DFT results

Q: What does LAK give for Ta3NbB4 (space group Pm-3m) (remark: doubtful: it includes the strain energy of another functional's geometry)?
A: The enthalpy of mixing ΔH_mix from the Fm-3m end members TaB and NbB is 0.915 meV per atom.